Simulation summary

Formula	System	Theory	Substitutional energy [eV]
GaP (gallium phosphide)	Co_Ga center, site fraction 1/27	r²SCAN	1.61